Simulation summary

formula  space group  method  result
SrMgPt  #189  r²SCAN  average partial charge on strontium by Bader partitioning 1.30 e; average partial charge on magnesium by Bader partitioning 1.34 e; average partial charge on platinum by Bader partitioning -2.64 e
C19H13BrO  #2  r2SCAN+rVV10  average partial charge on carbon by Bader partitioning 0.02 e; average partial charge on hydrogen by Bader partitioning 0.07 e; average partial charge on oxygen by Bader partitioning -1.19 e; average partial charge on bromine by Bader partitioning -0.10 e
Sr2AgPuO6  #12  r2SCAN+U  average partial charge on silver by Bader partitioning 0.78 e; average partial charge on strontium by Bader partitioning 1.65 e; average partial charge on plutonium by Bader partitioning 2.66 e; average partial charge on oxygen by Bader partitioning -1.12 e
C16H4F10N4  #2  r2SCAN+rVV10  average partial charge on carbon by Bader partitioning 0.69 e; average partial charge on hydrogen by Bader partitioning 0.13 e; average partial charge on nitrogen by Bader partitioning -1.23 e; average partial charge on fluorine by Bader partitioning -0.67 e
LaYGeS  #160  r2SCAN+rVV10  average partial charge on lanthanum by Bader partitioning 1.59 e; average partial charge on yttrium by Bader partitioning 1.78 e; average partial charge on germanium by Bader partitioning -1.88 e; average partial charge on sulfur by Bader partitioning -1.48 e
Mg3Ni8Sn  R3m  r²SCAN  average partial charge on magnesium by Bader partitioning 1.61 e; average partial charge on nickel by Bader partitioning -0.63 e; average partial charge on tin by Bader partitioning 0.21 e
Ca3Se2S  Immm  r2SCAN+rVV10  average partial charge on calcium by Bader partitioning 1.50 e; average partial charge on selenium by Bader partitioning -1.49 e; average partial charge on sulfur by Bader partitioning -1.53 e
C13H11N3O3  Pc  r2SCAN+rVV10  average partial charge on carbon by Bader partitioning 0.15 e; average partial charge on hydrogen by Bader partitioning 0.17 e; average partial charge on oxygen by Bader partitioning -0.76 e; average partial charge on nitrogen by Bader partitioning -0.48 e